Formula	Case	Functional	d_min(H···O) for O-H···O hydrogen bonds donated by the surface [Å]	Largest change in Zr-O bond length on adsorption [Å]	Largest change in Zr-C bond length on adsorption [Å]	Largest change in C-O bond length on adsorption [Å]
Zr(MeCp)2Me(OMe) adsorbed on α-cristobalite SiO2(101) with 4.9 single silanols per nm²	coverage 0.61 per nm², intact	r2SCAN+rVV10	1.56	0.080	-0.045	0.027